Tc4Os3Al (C2/m) | r2SCAN meta-GGA | formation energy: -0.17 eV per atom